First-principles data

zinc-blende ZnSe (F-43m), -1.5% uniaxial strain along [111]; DFT-r2SCAN; E_strain: 1.734 meV atom⁻¹; uniaxial tensile stress (negative in compression): -1.569 GPa
CaLa₂InN (calcium lanthanum indium nitride) (P4/mmm); DFT-PBEsol (remark: doubtful); c-axis unscreened plasma energy: 2.188 eV
Na₄Zr₂Se₃S₃ (Cm); DFT-r2SCAN; cell volume per atom: 23.6 Å³/atom
Hf-Pt-Cu compound HfPt₂Cu (I4/mmm); PET-OMAD-S (machine-learned potential); bulk modulus B0: 209 GPa
V₂PdCuS₄ (vanadium palladium copper sulfide) (P-3m1); PET-MAD-S 1.6 (machine-learned potential); cell volume per atom: 16.0 Å³/atom
GaBAs₂ (P3m1), (0001)-plane biaxial strain: -1.2%; DFT-PBEsol (remark: without LO-TO splitting); highest phonon wavenumber at q = 0 (without LO–TO splitting): 629 cm^-1
Zn-Sc-In compound ZnSc₂In (Pmmm); MS2; ΔEf: -0.47 eV/atom
fluorite thorium dioxide, at a pressure of 9 GPa; DFT-HSE06; calculated band gap: 6.21 eV [lab value: ThO2 (Fm-3m) at ambient pressure: band gap = 5.5 eV (approximate)]
CaZrTiPt2 (I-4m2); DFT-r2SCAN; ΔEf: -0.89 eV/atom
ScCdAu4 (F-43m); DFT-r2SCAN (remark: without LO-TO splitting); highest phonon wavenumber at q = 0 (without LO–TO splitting): 234 cm^-1
TaVIr₂O₈ (tantalum vanadium iridium oxide) (Immm), (001)-plane biaxial strain: -0.5%; optB88-vdW; density of states within about 0.4 eV of the Fermi energy: 0.388 states/eV per atom; spin polarization P close to the Fermi level: 28.86 %; max. atomic spin moment ms: 1.040 Bohr magnetons
CsK2Br3 (Immm), at 6 GPa; DFT-PBEsol (remark: without LO-TO splitting); highest phonon wavenumber at q = 0 (without LO–TO splitting): 186 cm^-1